Simulation summary

When the aqueous cleavage of the Si-N bond of Si(NHSiH3)F2-NHSiH3 (a cluster model of silicon nitride) by HO2⁻ (keeping its O-O bond) (3 further explicit waters, etchant at 1 mol/L, associative path) is calculated with ωB97M-V/SMD//B3LYP-D4 (remark: this method missed its lab check; in ωB97M-V/SMD it lies below a neighboring minimum, so is no barrier from that side), the Gibbs energy of the second transition state relative to the separated reactants (H transfer, 25 °C) is 2.1 kJ/mol.